Q: What does r2SCAN+rVV10 give for one Cs atom on free-standing pristine hexagonal bilayer SiO2 (where it lands) (remark: this method missed its lab check)?
A: The absolute out-of-plane displacement from the sheet mid-plane is 4.11 angstrom.